{"compound": "the aqueous cleavage of the Si-Si bond of SiF2-Si on an edge of a ten-atom cage cut from silicon and capped with H, as on a (100) face (a cluster model of silicon) by HF2⁻", "system": "3 further explicit waters, etchant at 1 mol/L, associative path", "method": "LC-ωPBE-D3(BJ)/SMD//B3LYP-D4", "remark": "this method missed its lab check; rough, as its top isn't a saddle", "Gibbs free energy barrier at 25 °C (largest rise from the reactants or any preceding minimum) [kJ/mol]": 71.5, "log10(k_Eyring/s⁻¹) per bond at 25 °C with 1 mol/L etchant": 0.3}
{"compound": "Si–O bond cleavage in the silicon oxynitride cluster model Si(OSiH3)2(NH2)-OSiH3 by F⁻ in aqueous solution", "system": "with 3 extra explicit water molecules and 1 M etchant, via an associative route", "method": "ωB97M-V/SMD//B3LYP-D4", "remark": "this method missed its lab check", "Gibbs free energy barrier at 25 °C (largest rise from the reactants or any preceding minimum) [kJ/mol]": 71.8, "log10(k_Eyring/s⁻¹) per bond at 25 °C with 1 mol/L etchant": 0.2, "log_10 of the per-bond second-order Eyring rate constant (M⁻¹ s⁻¹) at 25 °C in the dilute limit": 0.2}
{"compound": "aqueous cleavage of the Si-N bond of Si(OSi(OH)3)(OH)2-NHSiH3 (a cluster model of nitride with silica on it) by OH⁻", "system": "with 3 extra explicit water molecules and 1 M etchant, via an associative route", "method": "ωB97M-V/C-PCM//B3LYP-D4", "remark": "this method missed its lab check; ωB97M-V's Si-N barriers are far below those from measured etch rates", "Gibbs free energy barrier at 25 °C (largest rise from the reactants or any preceding minimum) [kJ/mol]": 55.1, "log10(k_Eyring/s⁻¹) per bond at 25 °C with 1 mol/L etchant": 3.1}
{"compound": "aqueous oxidation of the Si-Ge bond of Si(GeH3)(OH)2-GeH3 (a cluster model of SiGe) by peracetic acid with HF", "system": "3 more explicit waters, c(etchant) = 1 mol/L, etchant preassembled, oxidation in multiple steps", "method": "ωB97M-V/C-PCM//B3LYP-D4", "remark": "this method missed its lab check; ωB97M-V's barriers for Ge and SiGe are far above those from measured etch rates", "Gibbs free energy barrier at 25 °C (largest rise from the reactants or any preceding minimum) [kJ/mol]": 83.4, "common logarithm of the transition-state theory (TST) rate per bond per second with 1 molar pre-associated etchant at 25 °C": -1.8}
{"compound": "the aqueous cleavage of the Si-N bond of Si(NH2)3-NH2 (a cluster model of silicon nitride) by OH⁻", "system": "3 further explicit waters, etchant at 1 mol/L, associative path", "method": "ωB97M-V/C-PCM//B3LYP-D4", "remark": "this method missed its lab check; ωB97M-V's Si-N barriers are far below those from measured etch rates", "Gibbs free energy barrier at 25 °C (largest rise from the reactants or any preceding minimum) [kJ/mol]": 72.8, "log10(k_Eyring/s⁻¹) per bond at 25 °C with 1 mol/L etchant": 0.0}
{"compound": "Si-Si bond scission by OH⁻(aq) in Si(OSiH3)2(SiH3)-SiH3 (a molecular model of Si under native oxide)", "system": "with 3 extra explicit water molecules and 1 M etchant, via an associative route", "method": "r²SCAN-D4/SMD//B3LYP-D4", "remark": "this method missed its lab check; rough, as its top isn't a saddle", "Gibbs free energy barrier at 25 °C (largest rise from the reactants or any preceding minimum) [kJ/mol]": 34.0, "log10(k_Eyring/s⁻¹) per bond at 25 °C with 1 mol/L etchant": 6.8}
{"compound": "aqueous silicon–hydrogen bond oxidation in the Si(GeH3)(OH)2–H cluster model of SiGe with H2O2 as the oxidant", "system": "reactants plus 3 explicit H2O, etchant conc. 1 M, multistep oxidative route", "method": "ωB97M-V/C-PCM//B3LYP-D4", "remark": "this method missed its lab check", "Gibbs free energy barrier at 25 °C (largest rise from the reactants or any preceding minimum) [kJ/mol]": 122.5, "log10(k_Eyring/s⁻¹) per bond at 25 °C with 1 mol/L etchant": -8.7}
{"compound": "the aqueous cleavage of the Ta-O bond of TaO(OH)2-OTaO(OH)2 (a cluster model of Ta2O5) by NH3", "system": "3 further explicit waters, etchant at 1 mol/L, a path on which the metal first binds the new group", "method": "r²SCAN-D4/SMD//B3LYP-D4", "remark": "this method missed its lab check; the metal has fewer neighbors than in many solids, so may react far more easily than its film; the metal may hold too few waters; ωB97M-V's barriers on metals are below measured ones; forms with a further bridge, which can be much lower, were left out", "Gibbs free energy barrier at 25 °C (largest rise from the reactants or any preceding minimum) [kJ/mol]": 68.3, "log10(k_Eyring/s⁻¹) per bond at 25 °C with 1 mol/L etchant": 0.8}
{"compound": "SiHF2-H oxidation at the Si-H bond (oxidant: HO2⁻, solvent: water)", "system": "1 M etchant, 3 extra explicit solvent waters, competing path to the lowest found, oxidation in multiple steps", "method": "LC-ωPBE-D3(BJ)/SMD//B3LYP-D4", "remark": "this method missed its lab check; rough, as a constrained structure stands in for a saddle", "Gibbs free energy barrier at 25 °C (largest rise from the reactants or any preceding minimum) [kJ/mol]": 104.7}
{"compound": "aqueous cleavage of the Sn-O bond of Sn(OH)3-OGa(OH)2(H2O) (a cluster model of an oxide of In, Ga, Zn or Sn, such as IGZO or ITO) by acid hydrolysis with H3O⁺", "system": "hydrolysis in 1 M etchant with 3 extra explicit solvent waters", "method": "ωB97M-V/SMD//B3LYP-D4", "remark": "this method missed its lab check; the metal has fewer neighbors than in many solids, so may react far more easily than its film; the metal may hold too few waters; ωB97M-V's barriers on metals are below measured ones; forms with a further bridge, which can be much lower, were left out", "Gibbs free energy barrier at 25 °C (largest rise from the reactants or any preceding minimum) [kJ/mol]": 43.5, "log10(k_Eyring/s⁻¹) per bond at 25 °C with 1 mol/L etchant": 5.2}
{"compound": "Ge–Ge bond cleavage by water in the Ge cluster model Ge(GeH3)3-GeH3 in the aqueous phase", "system": "direct pathway with no adduct intermediate, in pure water, 3 extra water molecules treated explicitly", "method": "LC-ωPBE-D3(BJ)/SMD//B3LYP-D4", "remark": "this method missed its lab check; rough, as its top isn't a saddle; ωB97M-V's barriers for Ge and SiGe are far above those from measured etch rates", "Gibbs free energy barrier at 25 °C (largest rise from the reactants or any preceding minimum) [kJ/mol]": 199.2, "log10 of the Eyring rate constant per bond (s⁻¹) in pure water at 25 °C": -22.1}
{"compound": "the aqueous cleavage of the Ge-Ge bond of GeH(GeH3)F-GeH3 (a cluster model of germanium) by HF2⁻", "system": "3 further explicit waters, etchant at 1 mol/L, associative path", "method": "ωB97M-V/C-PCM//B3LYP-D4", "remark": "this method missed its lab check; ωB97M-V's barriers for Ge and SiGe are far above those from measured etch rates", "Gibbs free energy barrier at 25 °C (largest rise from the reactants or any preceding minimum) [kJ/mol]": 149.5, "log10(k_Eyring/s⁻¹) per bond at 25 °C with 1 mol/L etchant": -13.4}